1. RuRhCoAl (P3m1), (11-20) surface, 5.4 Å film: PBEsol+DMFT largest paramagnetic-state d-shell local moment at long times 1.628 μB, largest instantaneous d-electron local moment 1.927 μB, quasiparticle mass renormalization 3.155
2. InCrGaF6 (C2), neutral H interstitial, 27-atom cell: PBEsol+DMFT largest paramagnetic-state d-shell local moment at long times 3.938 μB, largest instantaneous d-electron local moment 3.965 μB